Calculated properties

crystal; symmetry; system; method; remark; result
orthorhombic Sc₆Zn₅Sn; Cmmm; (010) surface, 7.1 Å thin film; HSE06; -; calculated energy gap 0.00 eV
orthorhombic In₅N₂PAs₂; Imm2; neutral vacant N site (Va(N)), pure-element reservoirs, 30-atom supercell; PBEsol; -; defect formation enthalpy ΔHf 0.87 eV
monoclinic NbMo₃S₈; Cm; -; rev-vdW-DF2; doubtful: it includes the strain energy of another functional's geometry; ΔEf -1.15 eV per atom
orthorhombic Sc₃S₄; Cmmm; -; BEEF-vdW; -; "density of electronic states g(E) within roughly 0.4 eV on either side of the Fermi level 0.311 states/eV per atom; Hill-averaged shear modulus GH 49.43 GPa; VRH-averaged elastic modulus E 119.5 GPa; Voigt-Reuss-Hill Poisson ratio ν_VRH 0.209"
monoclinic Hf₅Ti₃C₈; C2/m; -; r2SCAN; -; density of electronic states g(E) within roughly 0.4 eV on either side of the Fermi level 0.214 states/eV per atom
orthorhombic KMnO₄; Pnma; -; HISS; -; calculated energy gap 4.07 eV
orthorhombic Ag₂ZnSnS₄; Pmc2₁; -; PBEsol; -; mean atomic volume 22.3 Å3/atom
monoclinic In₃Ga₃N₅As; Cm; -; HSE06; -; density of electronic states g(E) within roughly 0.4 eV on either side of the Fermi level 0.055 states/eV per atom
orthorhombic AuCu₂Zn; Pmm2; (110) surface, 8.7 Å thin film; HSE06; doubtful; density of electronic states g(E) within roughly 0.2 eV on either side of the Fermi level 0.267 states/eV per atom
rhombohedral V₂WMo₂; R3̄m; (0001) surface, 4.4 Å thin film; HSE06; doubtful: it includes the strain energy of another functional's geometry; surface formation energy 3.15 J m⁻²
cubic Ti₂CrCo; Fm3̄m; neutral Ti-on-Co antisite defect (Ti(Co)), periodic cell with 32 atoms; PBEsol+DMFT; -; "highest long-lived on-site d-electron moment in the paramagnetic (PM) phase 0.520 μ_B; instantaneous d-shell moment (maximum over sites) 2.002 μ_B"
Ag3PSe4; Pmn21; (100) surface, 7.8 Å film; r2SCAN; -; calculated smallest valence-to-conduction band gap at the same k-point 1.840 eV
monoclinic GaAlS₂Se; Cm; Cd replacing Al (Cd(Al)), sublattice concentration 1/6; PBEsol; -; energy of substitution 1.93 eV
tetragonal NiCu₆Al; P4/mmm; -; PBEsol; -; density of electronic states g(E) within roughly 0.4 eV on either side of the Fermi level 0.379 states/eV per atom
tetragonal HfRh₂Al₅; I4/mmm; (100) surface, 4.1 Å thin film; optPBE-vdW; -; density of electronic states g(E) within roughly 0.2 eV on either side of the Fermi level 0.811 states/eV per atom
ZrTiO4; P21; (001) surface, 15.3 Å film; PBEsol; -; surface formation energy 2.54 J m⁻²